compound, functional, remark, result
"one Cu ad-atom on Cu(100), θ_S = 1/4", RPBE, not checked against measurements; the added element's arrangement is assumed, hopping diffusion barrier in the easiest direction 0.699 eV
Mo monomer on a pseudomorphic Ag monolayer supported on Mo(110), RPBE, not checked against measurements; the clean slab's structure differs between functionals; the added element's arrangement is assumed, hopping diffusion barrier in the easiest direction 0.172 eV
single Ru adatom on W(110) with Pb in a quarter of its top layer, RPBE, "not checked against measurements; the adatom is metastable, as it's lower once it enters or rearranges the surface; the added element's arrangement is assumed", hopping diffusion barrier in the easiest direction 1.412 eV; barrier for exchange with a surface atom 1.106 eV
"a single Mo adatom on TiN(111), with a full layer of O in the places of the next N", RPBE, the same calculation in r2SCAN+rVV10 missed its lab check on barriers; an idealized termination, hopping diffusion barrier in the easiest direction 1.045 eV